{"formula": "GaB₃N₂As₂", "sg": "#25", "case": "P = 8 GPa", "xc": "HSEsol", "calculated band gap [eV]": 0.72}
{"formula": "SnSi₇", "sg": "#146", "case": "biaxially strained by -1.5% in the (112̄0) plane", "xc": "PET-OMat-S (machine-learned potential)", "ΔE vs. the undeformed cell [meV/atom]": 3.818, "direction-averaged in-plane stress σip (positive for tension) [GPa]": -2.144}
{"formula": "CaO", "case": "2D sheet", "xc": "MACE-MPA-0 (machine-learned potential)", "in-plane ⟨Y2D⟩ [N/m]": 128.5}
{"formula": "TaNbO5", "sg": "P1", "case": "P1 order with 67% unlike pairs", "xc": "MACE-MPA-0 (machine-learned potential)", "V/N [Å^3/atom]": 14.5}
{"formula": "NiPdPtCo", "sg": "#65", "xc": "GGA-PBE", "volumetric mass density [g/cm³]": 12.94, "mean distance to the closest neighbouring atom [angstrom]": 2.567, "unit-cell parameter a [angstrom]": 7.505, "b-axis length [angstrom]": 10.67, "cell parameter along the c axis [angstrom]": 2.686, "average Co-site bond length (12 nearest neighbors) [angstrom]": 2.648}
{"formula": "zinc-blende InSb", "sg": "F-43m", "xc": "r²SCAN", "bulk modulus [GPa]": 43, "measured": "bulk modulus 47 GPa (zincblende)"}
{"formula": "SiCN₂H₅BrCl₂", "sg": "#25", "xc": "rev-vdW-DF2", "largest C–ligand distance in the first coordination shell [angstrom]": 1.092}
{"formula": "LiNbO3-type MgTiO3", "sg": "R3c", "xc": "GGA-PBE", "total (electronic + ionic) dielectric constant": 23.1, "measured": "MgTiO3 (R-3): static permittivity 17"}
{"formula": "Zn2AsBr", "sg": "P3m1", "xc": "GGA-PBEsol", "V/N [Å^3/atom]": 25.0}
{"formula": "YAl3N4", "sg": "C2/m", "xc": "GGA-PBE", "volumetric mass density [g/cm³]": 4.487, "mean distance to the closest neighbouring atom [angstrom]": 2.034, "unit-cell parameter a [angstrom]": 9.967, "b-axis length [angstrom]": 3.006, "cell parameter along the c axis [angstrom]": 5.627, "β angle of the conventional unit cell [deg]": 97.39}
{"formula": "WTi", "sg": "#65", "case": "biaxially strained by +1% in the (010) plane", "xc": "vdW-DF-cx", "N(E) within ~0.2 eV of EF [states/eV per atom]": 1.452, "Fermi velocity averaged over the Fermi surface [10⁵ m/s]": 3.923}
{"formula": "Eu5Bi2P2", "sg": "Cmce", "xc": "PBE+U", "magnetization M [μB/atom]": 3.88}
{"formula": "Ge₂GaSb₃Se₈", "sg": "#21", "xc": "MACE-MPA-0 (machine-learned potential)", "E_f [eV per atom]": -0.19}
{"formula": "Cs2AgInCl6 double perovskite", "sg": "Fm-3m", "xc": "GGA-PBE", "remark": "doubtful", "total (electronic + ionic) dielectric constant": 11.3}
{"formula": "Zn₂MgO₃", "sg": "#36", "case": "biaxially strained by -1% in the (010) plane", "xc": "GGA-PBE", "largest O–ligand distance in the first coordination shell [angstrom]": 2.011, "out-of-plane strain ε⊥ for the (010) orientation [%]": 1.039}
{"formula": "AlTlMg₂", "sg": "#216", "case": "at the lattice parameters of Mg₂TlIn", "xc": "rSCAN", "remark": "doubtful", "Fermi velocity averaged over the Fermi surface [10⁵ m/s]": 9.402}
{"formula": "Ag", "sg": "Im-3m", "xc": "GGA-PBE", "N(E) within ~0.2 eV of EF [states/eV per atom]": 0.289, "Fermi velocity averaged over the Fermi surface [10⁵ m/s]": 13.64, "total energy with respect to the face-centered cubic phase [meV/atom]": 24.68}
{"formula": "InGa5N6", "sg": "Cm", "xc": "HSE06@PBE", "calculated band gap [eV]": 2.21}
{"formula": "Ge₃Si₇", "sg": "#44", "xc": "GGA-PBE", "average electron effective mass [m_e]": 0.26}
{"formula": "Ge2PbC3", "sg": "P3m1", "case": "-2.25% uniaxial strain along [0001]", "xc": "r²SCAN", "mean transverse strain ε_trans [%]": 0.358}
{"formula": "Ga8P3As5", "sg": "P2", "case": "-2.25% uniaxial strain along [100], other dimensions held", "xc": "GGA-PBEsol", "hole eff. mass (directional harmonic avg.) [m_e]": 0.142, "ΔE vs. the undeformed cell [meV/atom]": 5.492, "uniaxial tensile stress (negative in compression) [GPa]": -3.499}
{"formula": "Fe₆TeSe₅", "sg": "#146", "case": "P = 2 GPa", "xc": "GGA-PBE", "relative volume change [%]": -3.251}
{"formula": "MoW₂Si₄Ge₂", "sg": "#5", "case": "biaxially strained by -2.4% in the (001) plane", "xc": "GGA-PBEsol", "calculated band gap [eV]": 0.00}
{"formula": "TaYO₄", "sg": "#115", "xc": "rev-vdW-DF2", "hole eff. mass (directional harmonic avg.) [m_e]": 1.359}
{"formula": "TaWS4", "sg": "P-6m2", "case": "+1% biaxial strain in the (0001) plane", "xc": "PBE+D3(BJ)", "unit-cell parameter a [angstrom]": 3.260, "cell parameter along the c axis [angstrom]": 12.00, "volumetric mass density [g/cm³]": 7.411, "mean distance to the closest neighbouring atom [angstrom]": 2.443, "shortest W–X distance (X in the first shell) [angstrom]": 2.429, "largest W–ligand distance in the first coordination shell [angstrom]": 2.429}
{"formula": "TaSi₂C₃", "sg": "#156", "case": "under biaxial strain of +1% in the (112̄0) plane, other dimensions fixed", "xc": "MACE-MPA-0 (machine-learned potential)", "ΔE vs. the undeformed cell [meV/atom]": 3.316, "direction-averaged in-plane stress σip (positive for tension) [GPa]": 4.427}
{"formula": "Mo₄WTaP₆", "sg": "#25", "case": "under biaxial strain of +1.6% in the (010) plane, other dimensions fixed", "xc": "GGA-PBEsol", "mean distance to the closest neighbouring atom [angstrom]": 2.466, "shortest P–X distance (X in the first shell) [angstrom]": 2.458, "largest P–ligand distance in the first coordination shell [angstrom]": 2.513}
{"formula": "ZnO", "xc": "HSEsol", "calculated band gap [eV]": 2.39, "measured": "band gap 3.2 eV (bulk)"}
{"formula": "Zn₃HgS₃Se", "sg": "#156", "xc": "MACE-MPA-0 (machine-learned potential)", "softest optical mode frequency at q = 0 (negative if unstable) [1/cm]": 33.24}
{"formula": "GeYSb₃Te₇", "sg": "#156", "xc": "HSE06@PBE", "calculated band gap [eV]": 0.63}
{"formula": "TiSiC₂", "sg": "#156", "xc": "LDA", "V/N [Å^3/atom]": 11.3}
{"formula": "ZnF2", "sg": "Fm-3m", "xc": "rSCAN", "remark": "doubtful: it includes the strain energy of another functional's geometry", "E_f [eV per atom]": -2.46, "measured": "ZnF2 (P42/mnm): formation enthalpy -764.4 kJ/mol (298 K, fluorine bomb calorimetry)"}